Cd4HgZnTe6 (space group Cm); DFT-HSE06; calculated widest gap near the Fermi level 1.206 eV; calculated gap between filled and empty levels 1.206 eV
ilmenite-type ZnTiO3 (space group R-3, No. 148), Ni substitutional on Zn, with 25% nickel; HISS; calculated widest gap near the Fermi level 5.313 eV; calculated gap between filled and empty levels 5.313 eV; net spin moment of the cell 2 μB; largest spin moment on one atom 1.771 μB [experiment: undoped ZnTiO3 (R-3): band gap = 3.1 eV]
Ag3AsS4 (space group Pmn21, No. 31), Nb substitutional on As, substitution level 1/4; DD-r²SCANH; calculated widest gap near the Fermi level 1.998 eV; calculated gap between filled and empty levels 1.998 eV
wurtzite CdSe (space group P63mc); GW (G0W0 from r²SCAN); calculated widest gap near the Fermi level 1.317 eV; calculated gap between filled and empty levels 1.317 eV [experiment: band gap = 1.74 eV (300 K)]
Na2CdSTe (space group P3m1), Zn substituting for Cd, 1 in 9; M08-SO; calculated widest gap near the Fermi level 3.763 eV; calculated gap between filled and empty levels 3.763 eV
ordered Sn0.25Ge0.125Si0.625 (space group Cmm2, No. 35), neutral Sn on the Ge site, periodic cell with 32 atoms; HSE06@PBE; calculated widest gap near the Fermi level 0.543 eV; calculated gap between filled and empty levels 0.543 eV
CaLaAgSe3 (space group P21/m, No. 11); DFT-r2SCAN; calculated widest gap near the Fermi level 1.204 eV; calculated gap between filled and empty levels 1.204 eV
Ga7P3As3Sb (space group Cm); HISS; calculated widest gap near the Fermi level 0.882 eV; calculated gap between filled and empty levels 0.882 eV
BaCaMnTe3 (space group Cmcm, No. 63), Bi substitutional on Te (6-fold site), substitution level 1/18; WC (remark: not the ground state); calculated widest gap near the Fermi level 0.460 eV; calculated gap between filled and empty levels 0.000 eV
α-WO3 (space group P4/ncc, No. 130); DFT-HSE06; calculated widest gap near the Fermi level 2.012 eV; calculated gap between filled and empty levels 2.012 eV [experiment: WO3 (P21/c): band gap = 2.75 eV (crystalline)]
KCdBiCl6 (space group P312, No. 149), neutral Cl self-interstitial, periodic cell with 27 atoms; r²SCAN+D3(BJ); calculated widest gap near the Fermi level 2.859 eV; calculated gap between filled and empty levels 1.244 eV
Cd6ZnS7 (space group I-4m2, No. 119), neutral Zn on the Cd site (site 1 of 3), periodic cell with 28 atoms; DFT-HSE06; calculated widest gap near the Fermi level 2.187 eV; calculated gap between filled and empty levels 2.187 eV